## gaseous W(PF3)4, name: tetrakis(trifluorophosphine)tungsten
ωB97M-V//ωB97X-D3(BJ) results
W 5d character of the orbital vacated on vertical ionization: 73 %
P 3p character of the orbital vacated on vertical ionization: 12 %
F 2p character of the orbital vacated on vertical ionization: 8 %
proportion of the orbital losing an electron on vertical ionization that is not described by the free atoms' occupied shells: 5 %
root-mean-square (RMS) radius of the orbital from which the electron is removed in vertical ionization: 1.6 Å